Calculated properties

The ligand transfer O* + COF2 → O-COF* + F*, which hands F to a top Zr atom (originally bonded to 6 O) on bare monoclinic ZrO2(-111) (1.33 nm² cell) was studied in transition-state theory on ωB97M-V//r2SCAN+rVV10 (remark: not checked against measurements; a higher saddle may lie on the way; a lower path may exist; the ligand ends on another atom; the saddle covers only a later part of the step), where its log10 of the rate constant of crossing the barrier in s⁻¹ (from the adsorbed state, 150 °C) equals 10.2, its log10 of the rate constant of crossing the barrier in s⁻¹ (from the adsorbed state, 250 °C) equals 10.5 and its log10 of the rate constant of crossing the barrier in s⁻¹ (from the adsorbed state, 350 °C) equals 10.8.
The ligand transfer Cl* + HBr → Br* + HCl, which hands Br to a top Ni atom (originally bonded to 5 Cl) on NiCl2(10-14) (1.44 nm² cell) was studied in RPBE//r2SCAN+rVV10 (remark: r2SCAN+rVV10 missed its lab check on barriers; includes a rearrangement after desorption; the saddle may be that of another motion), where its overall barrier (largest rise from any state to a later one, desorption included) equals 1.27 eV.